BPSG with an atomic ratio B:P:Si = 3:2:14 (modeled as Si₂₈B₆P₄O₇₅), reaction B-O + CH3OH → B-OCH3 + H-O of one molecule with one B-O bond, product structure for a typical bond of length 1.35 Å, where the B under attack has 3 O neighbors and the departing O has 1 B and 1 Si, at 149° to the bond by r2SCAN+rVV10 (remark: the glass is a bond-switching model; the attacked bond doesn't fully break) => Bader charge of the attacked B 2.45 e, Bader charge of the leaving O -1.53 e, Bader charge of the molecule's O -1.38 e, Bader charge of the transferred H 0.72 e